DFT results

Ni₂Ag₃Cu₂Ga in Pmmm, under 12 GPa by PBE => largest Cu–ligand distance in the first coordination shell 2.714 angstrom, change in cell volume -7.589 %
Au2CuSn3 in C2/m, -1% uniaxial strain along [010] by PBEsol => largest Cu–ligand distance in the first coordination shell 2.741 angstrom, average lateral strain 0.422 %
Cu₂MnSn in Cmcm, -2.25% (100) biaxial strain by r2SCAN (remark: doubtful) => largest Cu–ligand distance in the first coordination shell 3.100 angstrom
Cu7Zn in P2/m, +1.6% biaxial strain in the (001) plane by PBE => largest Cu–ligand distance in the first coordination shell 2.644 angstrom, out-of-plane strain normal to (001) -1.093 %
CuCo₂InO₄ in C2/m, +2% (001) biaxial strain by PBEsol => largest Cu–ligand distance in the first coordination shell 2.102 angstrom, out-of-plane strain normal to (001) -1.760 %
LiNi₃Cu₃Sn in Amm2, -1.6% (100) biaxial strain by r2SCAN => largest Cu–ligand distance in the first coordination shell 2.676 angstrom, out-of-plane strain normal to (100) 1.081 %
NaLiCu₂Se₂ in Immm, +1% (001) biaxial strain by PBEsol => largest Cu–ligand distance in the first coordination shell 2.258 angstrom, out-of-plane strain normal to (001) -0.939 %
PdAu₄Cu₃Sn₄ in C2/m, uniaxial strain ε = +1.6% along [010] by PBE => largest Cu–ligand distance in the first coordination shell 2.995 angstrom, average lateral strain -0.630 %
Ni₂AgCu₃ in Pm, -1.2% (001) biaxial strain by PBEsol => largest Cu–ligand distance in the first coordination shell 2.708 angstrom, out-of-plane strain normal to (001) 0.929 %
BaCuB₂O₅ in C2, +4.5% (001) biaxial strain by PBE => largest Cu–ligand distance in the first coordination shell 1.988 angstrom, out-of-plane strain normal to (001) -5.279 %
PtAgCuAl in Pmmm, under 6 GPa by PBEsol => largest Cu–ligand distance in the first coordination shell 2.786 angstrom, change in cell volume -3.220 %
dicopper tin trisulfide (Cu₂SnS₃) in Cc, +2.4% (001) biaxial strain by r2SCAN => largest Cu–ligand distance in the first coordination shell 2.376 angstrom, out-of-plane strain normal to (001) -1.693 %
CoAg₂Cu in Ama2, uniaxial strain ε = +2% along [010] by PBEsol => largest Cu–ligand distance in the first coordination shell 3.065 angstrom, average lateral strain -0.693 %
CuCr₂S₂Te₂ in Cm, -1.5% (100) biaxial strain by PBEsol => largest Cu–ligand distance in the first coordination shell 2.530 angstrom, out-of-plane strain normal to (100) 1.589 %
NbCoCu in Imma, +1.6% biaxial strain in the (001) plane by PBEsol => largest Cu–ligand distance in the first coordination shell 2.384 angstrom, out-of-plane strain normal to (001) -1.659 %
Cu₂In₂S₃Se in C2, -1.5% (001) biaxial strain by PBEsol => largest Cu–ligand distance in the first coordination shell 2.423 angstrom, out-of-plane strain normal to (001) 1.744 %